Calculated properties

crystal, system, functional, remark, result
"amorphous mixed oxide of indium, gallium and zinc in the atomic proportions 2:3:1", "12 Zn atoms, quenched sample no. 4, free of defects", LAK on r2SCAN geometries, such values missed their lab check; a learned potential made the glass, "avg. ⁶⁷Zn QCC magnitude (C_Q, all sites) 21.5 MHz; mean absolute ⁶⁷Zn quadrupolar coupling constant C_Q over the 9 sites coordinated by 4 O atoms 22.0 MHz; mean absolute ⁶⁷Zn quadrupolar coupling constant C_Q over the 3 sites coordinated by 5 O atoms 19.9 MHz"
"amorphous mixed oxide of indium, gallium and zinc in the atomic proportions 1:1:4", "48 Zn atoms, quenched sample no. 6, free of defects", LAK on r2SCAN geometries, such values missed their lab check; a learned potential made the glass, "avg. ⁶⁷Zn QCC magnitude (C_Q, all sites) 19.4 MHz; mean absolute ⁶⁷Zn quadrupolar coupling constant C_Q over the 43 sites coordinated by 4 O atoms 19.6 MHz; mean absolute ⁶⁷Zn quadrupolar coupling constant C_Q over the 5 sites coordinated by 5 O atoms 18.3 MHz"
non-crystalline Ga-Zn oxide of metal composition Ga:Zn = 2:1, defects: none, r2SCAN, such values missed their lab check; a learned potential made the glass, "highest average absolute ⁶⁷Zn quadrupole coupling constant C_Q of 8 quenched models 25.5 MHz; 1σ scatter of the mean absolute C_Q = e²qQ/h of ⁶⁷Zn over 8 quenched samples 2.0 MHz; gallium-71 mean absolute C_Q (average of 8 quenched samples) 16.0 MHz; mean size of the quadrupole coupling C_Q of ⁷¹Ga, lowest of 8 quenched samples 15.0 MHz; gallium-71 mean absolute C_Q (max of 8 quenched samples) 16.8 MHz; 1σ configurational spread of the mean ⁷¹Ga quadrupole coupling magnitude C_Q among 8 quenched configurations 0.8 MHz"
amorphous Ga-Zn oxide (Ga:Zn = 1:1), "36 Zn atoms, defect-free, quenched sample 7", r2SCAN with semicore states, such values missed their lab check; a learned potential made the glass, "avg. ⁶⁷Zn QCC magnitude (C_Q, all sites) 22.8 MHz; mean absolute ⁶⁷Zn quadrupolar coupling constant C_Q over the 30 sites coordinated by 4 O atoms 23.8 MHz; mean absolute ⁶⁷Zn quadrupolar coupling constant C_Q over the 6 sites coordinated by 5 O atoms 18.0 MHz"